First-principles data

When interstitial Na in ZrO2 in Pca21 is calculated with r²SCAN (remark: this charge state isn't settled), the shortest Na–O separation, defect charge -1 is 2.02 Å.